Calculated properties

film of Ta$_{3}$AlC$_{2}$(0001) on cubic GaN(111)A by r2SCAN+rVV10 (remark: this method failed a lab check: work of separation) => W$_{sep}$ 4.57 J m⁻²
film of hexagonal ZnS(10-10) [4H polytype] on BaSrTi$_{2}$O$_{6}$(110) [perovskite (100)] by r2SCAN+rVV10 => W$_{sep}$ 0.87 J m⁻², smallest cross-interface atomic separation 1.90 Å, interface dipole (ID) 2.16 eV
film of tetragonal BaTiO$_{3}$(100) on InGaAs$_{2}$(100) [zincblende (110)] by r2SCAN+rVV10 => W$_{sep}$ 0.69 J m⁻², smallest cross-interface atomic separation 2.26 Å, interface dipole (ID) -0.08 eV
film of Y$_{2}$GeO$_{5}$(20-1) on Si(110) by r2SCAN+rVV10 => W$_{sep}$ 1.50 J m⁻², smallest cross-interface atomic separation 1.68 Å, interface dipole (ID) -1.95 eV
film of hexagonal NbN(10-10) on tetragonal PbTiO$_{3}$(100) by r2SCAN+rVV10 (remark: this method failed a lab check: work of separation) => W$_{sep}$ 0.85 J m⁻²
film of Cd(0001) on CaZn$_{2}$P$_{2}$(0001) by r2SCAN+rVV10 (remark: this method failed a lab check: work of separation) => W$_{sep}$ 0.73 J m⁻²
film of Cr$_{2}$AlC(0001) on TiSi(001) by r2SCAN+rVV10 => W$_{sep}$ 4.25 J m⁻², smallest cross-interface atomic separation 2.34 Å, contact potential difference Φ(Cr$_{2}$AlC) − Φ(TiSi) 0.78 eV
Hf(0001) bonded to LaScO$_{3}$(001) (orthorhombic perovskite structure) by r2SCAN+rVV10 (remark: this method failed a lab check: a work of adhesion's change between two substrates) => W$_{sep}$ 2.30 J m⁻², adhesion work (no more than twice the surface energy of the metal) 2.30 J m⁻², wetting angle θ 87 deg
film of TiSi$_{2}$(111) [Fddd] on SnS(100) by r2SCAN+rVV10 (remark: this method failed a lab check: work of separation) => W$_{sep}$ 0.48 J m⁻²
film of triclinic HfZrO$_{4}$(001) [baddeleyite (001)] on hexagonal CdSe(11-20) by r2SCAN+rVV10 => W$_{sep}$ 0.67 J m⁻², smallest cross-interface atomic separation 2.24 Å, interface dipole (ID) 0.22 eV
Pb(001) bonded to ZnO(10−10) (wurtzite structure) by r2SCAN+rVV10 (remark: this method failed a lab check: a work of adhesion's change between two substrates) => W$_{sep}$ 0.77 J m⁻², adhesion work (no more than twice the surface energy of the metal) 0.77 J m⁻², wetting angle θ 49 deg
film of AuSn$_{4}$(010) on CuAl(001) by r2SCAN+rVV10 => W$_{sep}$ 1.93 J m⁻², smallest cross-interface atomic separation 2.62 Å, contact potential difference Φ(AuSn$_{4}$) − Φ(CuAl) -0.22 eV